Calculated properties

Crystal	Space group	Case	Functional	Remark	Result	measured
In$_4$GaAlP$_6$	Cm	sheared by +2.25% between the [001] and [010] axes	PBE+D3(BJ)	-	calculated bandgap 0.98 eV	-
PbGe	P6$_3$/mmc	under an applied pressure of 4.5 GPa	PBE	doubtful	average v$_F$ 9.435 10⁵ m/s	-
Ba$_3$ZrTi$_2$O$_9$	P4/mmm	under biaxial strain of -1.5% in the (100) plane	SevenNet-0 (machine-learned potential)	-	elastic strain energy 6.312 meV atom⁻¹; half-trace of the in-plane stress tensor (compression negative) -4.974 GPa	-
ScGaAs2	P3m1	-	PBEsol	-	hole effective mass (harmonic mean over directions) 0.192 m_e	-
MnP-type PtGe	Pnma	+1.2% shear strain between [001] and [100]	PET-OMAD-S (machine-learned potential)	-	elastic strain energy 0.530 meV atom⁻¹; shear stress 0.898 GPa	-
ErCoGa$_5$	P4/mmm	-	PBE	-	D(E) averaged from about 0.2 eV below to about 0.2 eV above E$_F$ 0.842 states/eV per atom; spin polarization near the Fermi level -63.30 %; largest atomic spin magnetic moment 2.542 μ_B	-
Ba4PbTi5O15	P4/mmm	-	r2SCAN	-	volume per atom 12.7 Å³/atom	-
baddeleyite TiO$_2$	-	-	PW91+U	-	hole effective mass (harmonic mean over directions) 1.152 m_e	TiO2 (anatase, I41/amd): hole mass 0.8 m_e (298 K)
Ni	I4/mmm	under an applied pressure of 4 GPa	r2SCAN	-	D(E) averaged from about 0.2 eV below to about 0.2 eV above E$_F$ 1.023 states/eV per atom; average v$_F$ 4.166 10⁵ m/s; spin polarization near the Fermi level -71.88 %; largest atomic spin magnetic moment 0.641 μ_B	Ni (fcc, Fm-3m) at ambient pressure: ordered moment 0.6 μB (for Ni, 0 K, neutron diffraction)
HfMo5CN5	P3m1	-	PBE	-	cell length a 2.903 Å; length of lattice vector c 17.18 Å; volumetric mass density 9.805 g/cm3; average nearest-neighbor distance ⟨d$_{NN}$⟩ 2.191 Å	-
NiSi$_2$	P$\bar{3}$m1	constrained to the NiAl$_2$ lattice	PBEsol	-	average nearest-neighbor distance ⟨d$_{NN}$⟩ 2.458 Å; average distance from the Si site to its 3 nearest neighbors 2.458 Å	-
D022 TiAl3	I4/mmm	-1.6% uniaxial strain along [110]	EAM (force field)	doubtful: it relaxed to a cell whose proportions differ from the given one's by over 8%	volume per atom 17.0 Å³/atom	-
CdZnW$_2$O$_8$	P2	+3% axial strain along [010] at fixed cross-section	PBEsol	-	average nearest-neighbor distance ⟨d$_{NN}$⟩ 1.896 Å; minimum distance from Cd to its nearest neighbors 2.207 Å; largest Cd–ligand distance in the first coordination shell 2.393 Å	-
L10 NiFe	P4/mmm	initial space group P4/mmm	PBE	-	D(E) averaged from about 0.2 eV below to about 0.2 eV above E$_F$ 0.617 states/eV per atom; average v$_F$ 4.727 10⁵ m/s; spin polarization near the Fermi level -28.27 %; largest atomic spin magnetic moment 2.561 μ_B	Fe0.5Ni0.5 (alloy, Fm-3m): ordered moment 2.54 μB (single crystal, for Fe, 300 K, disordered, neutron scattering)
ErNiP	P6$_3$/mmc	-	PBE	-	cell length a 3.879 Å; length of lattice vector c 15.20 Å	-
MgHg2SeTe2	P3m1	on the lattice of MgCd2SeTe2	PET-MAD-S 1.6 (machine-learned potential)	-	c$_{44}$ 10.65 GPa; ν (Hill average) 0.368; isotropic aggregate V$_P$ 2.999 km/s; transverse acoustic velocity v$_T$ in polycrystalline form 1.370 km/s; Debye temperature Θ$_D$ from the average sound velocity 144.2 K	-